First-principles data

crystal	space group	system	method	remark	formation energy [eV]
ordered InP0.5As0.25Sb0.25	Pm	neutral P-on-As antisite (P_As), supercell size: 32 atoms, reference: pure elements	DFT-PBE	doubtful: it includes the strain energy of another functional's geometry	-0.07